formula  case  method  min. d(H–W), adsorbate H to surface W [angstrom]  largest change in d(Si–C) from the free to the adsorbed molecule [angstrom]
SiMe3(NHSiMe3) adsorbed on W(110), with half a layer of O in threefold hollows (2×1)  not dissociated, surface concentration 0.88E14 cm-2  r2SCAN+rVV10  2.59  0.012